SrAgBi (F-43m), (110) surface, 5.0 Å film by HISS+SOC => computed energy band gap 0.95 eV